Calculations on ZrMn3CoCu (R3m, #160) with PBEsol+DMFT yield a largest long-lived d-shell local moment in the paramagnetic state of 0.885 Bohr magnetons, a largest equal-time local magnetic moment of any d shell of 2.215 Bohr magnetons and a quasiparticle mass renormalization of 1.916.
Calculations on Hf2ZrVN2 (Pm, #6) with PBEsol+DMFT yield a largest long-lived d-shell local moment in the paramagnetic state of 0.303 Bohr magnetons, a largest equal-time local magnetic moment of any d shell of 1.870 Bohr magnetons and a quasiparticle mass renormalization of 1.194.
Calculations on Cr2Tl (I4/mmm) with PBEsol+DMFT yield a largest long-lived d-shell local moment in the paramagnetic state of 0.520 Bohr magnetons, a largest equal-time local magnetic moment of any d shell of 2.118 Bohr magnetons and a quasiparticle mass renormalization of 1.576.
With PBEsol+DMFT, we obtain for WMo2Se2Te4 (P-6m2) (-4.5% biaxial strain in the (0001) plane) a largest long-lived d-shell local moment in the paramagnetic state of 0.007 Bohr magnetons and a largest equal-time local magnetic moment of any d shell of 1.760 Bohr magnetons.
With PBEsol+DMFT, we obtain for Co3Ge (Pm-3m, #221) a largest long-lived d-shell local moment in the paramagnetic state of 0.692 Bohr magnetons, a largest equal-time local magnetic moment of any d shell of 1.554 Bohr magnetons and a quasiparticle mass renormalization of 2.223.
With PBEsol+DMFT, we obtain for Sr2Cr3As2O2 (I-4m2, #119) (at 12 GPa) a largest long-lived d-shell local moment in the paramagnetic state of 3.348 Bohr magnetons and a largest equal-time local magnetic moment of any d shell of 3.553 Bohr magnetons.
With PBEsol+DMFT, we obtain for LaFe2Si2 (I4/mmm, #139) a largest long-lived d-shell local moment in the paramagnetic state of 0.286 Bohr magnetons, a largest equal-time local magnetic moment of any d shell of 1.716 Bohr magnetons and a quasiparticle mass renormalization of 1.348.
Calculations on ZrTi2CuGa2 (I4/mmm, #139) with PBEsol+DMFT yield a largest long-lived d-shell local moment in the paramagnetic state of 0.289 Bohr magnetons, a largest equal-time local magnetic moment of any d shell of 1.669 Bohr magnetons and a quasiparticle mass renormalization of 1.191.
With PBEsol+DMFT, we obtain for ScCdNi4 (F-43m, #216) a largest long-lived d-shell local moment in the paramagnetic state of 0.109 Bohr magnetons, a largest equal-time local magnetic moment of any d shell of 0.993 Bohr magnetons and a quasiparticle mass renormalization of 1.563.
Calculations on ZrNi2P2 (I4/mmm, #139) (+1% biaxial strain in the (100) plane) with PBEsol+DMFT yield a largest long-lived d-shell local moment in the paramagnetic state of 0.022 Bohr magnetons, a largest equal-time local magnetic moment of any d shell of 0.954 Bohr magnetons and a quasiparticle mass renormalization of 1.081.
With PBEsol+DMFT, we obtain for Ca2NiPtGa (Imm2, #44) a largest long-lived d-shell local moment in the paramagnetic state of 0.029 Bohr magnetons, a largest equal-time local magnetic moment of any d shell of 0.932 Bohr magnetons and a quasiparticle mass renormalization of 1.088.
Calculations on TiFe4Au (F-43m) with PBEsol+DMFT yield a largest long-lived d-shell local moment in the paramagnetic state of 1.536 Bohr magnetons, a largest equal-time local magnetic moment of any d shell of 2.252 Bohr magnetons and a quasiparticle mass renormalization of 3.662.
Calculations on TaRuCoAl (P4mm, #99) with PBEsol+DMFT yield a largest long-lived d-shell local moment in the paramagnetic state of 0.261 Bohr magnetons, a largest equal-time local magnetic moment of any d shell of 1.451 Bohr magnetons and a quasiparticle mass renormalization of 1.302.
Calculations on LaRh2B2O (I4/mmm, #139) (+3% shear strain between [110] and [001]) with PBEsol+DMFT yield a largest long-lived d-shell local moment in the paramagnetic state of 0.000 Bohr magnetons, a largest equal-time local magnetic moment of any d shell of 1.242 Bohr magnetons and a quasiparticle mass renormalization of 1.026.
With PBEsol+DMFT, we obtain for TiCrSe2 (P-31m, #162) a largest long-lived d-shell local moment in the paramagnetic state of 3.776 Bohr magnetons and a largest equal-time local magnetic moment of any d shell of 3.963 Bohr magnetons.
Calculations on Fe2Co3Ni (C2/m) with PBEsol+DMFT yield a largest long-lived d-shell local moment in the paramagnetic state of 1.768 Bohr magnetons and a largest equal-time local magnetic moment of any d shell of 2.361 Bohr magnetons.
With PBEsol+DMFT, we obtain for MgMoRh2 (P4/mmm, #123) a largest long-lived d-shell local moment in the paramagnetic state of 0.137 Bohr magnetons, a largest equal-time local magnetic moment of any d shell of 1.793 Bohr magnetons and a quasiparticle mass renormalization of 1.136.
Calculations on RhNiZn2 (Fm-3m, #225) with PBEsol+DMFT yield a largest long-lived d-shell local moment in the paramagnetic state of 0.082 Bohr magnetons, a largest equal-time local magnetic moment of any d shell of 1.014 Bohr magnetons and a quasiparticle mass renormalization of 1.340.
Calculations on Ta2WMo (Fm-3m, #225) with PBEsol+DMFT yield a largest long-lived d-shell local moment in the paramagnetic state of 0.066 Bohr magnetons, a largest equal-time local magnetic moment of any d shell of 1.729 Bohr magnetons and a quasiparticle mass renormalization of 1.031.
Calculations on TiNiGe (Pnma, #62) with PBEsol+DMFT yield a largest long-lived d-shell local moment in the paramagnetic state of 0.094 Bohr magnetons, a largest equal-time local magnetic moment of any d shell of 1.626 Bohr magnetons and a quasiparticle mass renormalization of 1.223.
With PBEsol+DMFT, we obtain for A15 iron (Pm-3n, #223) a largest long-lived d-shell local moment in the paramagnetic state of 1.860 Bohr magnetons and a largest equal-time local magnetic moment of any d shell of 2.412 Bohr magnetons.
Calculations on La2ZnNiSb2 (P-6m2) with PBEsol+DMFT yield a largest long-lived d-shell local moment in the paramagnetic state of 0.091 Bohr magnetons, a largest equal-time local magnetic moment of any d shell of 0.972 Bohr magnetons and a quasiparticle mass renormalization of 1.118.
Calculations on ZrNb2W3 (P4/mmm, #123) with PBEsol+DMFT yield a largest long-lived d-shell local moment in the paramagnetic state of 0.078 Bohr magnetons, a largest equal-time local magnetic moment of any d shell of 1.700 Bohr magnetons and a quasiparticle mass renormalization of 1.019.
With PBEsol+DMFT, we obtain for NiAl5 (I4/mcm, #140) a largest long-lived d-shell local moment in the paramagnetic state of 0.019 Bohr magnetons, a largest equal-time local magnetic moment of any d shell of 0.969 Bohr magnetons and a quasiparticle mass renormalization of 1.030.
With PBEsol+DMFT, we obtain for ZrCoNiSi2 (I-4m2) (-2% uniaxial strain along [001]) a largest long-lived d-shell local moment in the paramagnetic state of 0.388 Bohr magnetons, a largest equal-time local magnetic moment of any d shell of 1.376 Bohr magnetons and a quasiparticle mass renormalization of 1.467.
Calculations on Sc3Ni6ZnIn2 (Immm, #71) with PBEsol+DMFT yield a largest long-lived d-shell local moment in the paramagnetic state of 0.093 Bohr magnetons, a largest equal-time local magnetic moment of any d shell of 0.989 Bohr magnetons and a quasiparticle mass renormalization of 1.275.
With PBEsol+DMFT, we obtain for Mn3Ir (Pm-3n, #223) (remark: not the ground state) a largest long-lived d-shell local moment in the paramagnetic state of 3.621 Bohr magnetons and a largest equal-time local magnetic moment of any d shell of 3.777 Bohr magnetons.
Calculations on D019 Ti3Sn (P6_3/mmc, #194) with PBEsol+DMFT yield a largest long-lived d-shell local moment in the paramagnetic state of 0.247 Bohr magnetons, a largest equal-time local magnetic moment of any d shell of 1.692 Bohr magnetons and a quasiparticle mass renormalization of 1.293.
Calculations on LiYPdSi (F-43m) with PBEsol+DMFT yield a largest long-lived d-shell local moment in the paramagnetic state of 0.025 Bohr magnetons and a largest equal-time local magnetic moment of any d shell of 0.779 Bohr magnetons.
Calculations on Ta3Ru (Immm, #71) with PBEsol+DMFT yield a largest long-lived d-shell local moment in the paramagnetic state of 0.024 Bohr magnetons, a largest equal-time local magnetic moment of any d shell of 1.513 Bohr magnetons and a quasiparticle mass renormalization of 1.023.
With PBEsol+DMFT, we obtain for FeB-type MnB (Pnma) (-1% biaxial strain in the (100) plane) a largest long-lived d-shell local moment in the paramagnetic state of 1.170 Bohr magnetons, a largest equal-time local magnetic moment of any d shell of 2.206 Bohr magnetons and a quasiparticle mass renormalization of 2.761.
With PBEsol+DMFT, we obtain for MoP (molybdenum phosphide) (P-6m2, #187) a largest long-lived d-shell local moment in the paramagnetic state of 0.066 Bohr magnetons, a largest equal-time local magnetic moment of any d shell of 1.715 Bohr magnetons and a quasiparticle mass renormalization of 1.090.